Simulation summary

| formula | system | method | remark | mean metal–anion–metal bridging angle between octahedra [degrees] | largest cell-angle deviation Δθ_max from 90° [degrees] |
|---|---|---|---|---|---|
| Ruddlesden-Popper phase Sr5Hf4O13 | zero-stress Cmc2_1 structure, axes as in the ideal tetragonal RP cell, a ≤ b | DFT-PBEsol | not checked against measurements | 157.2 | 0.2 |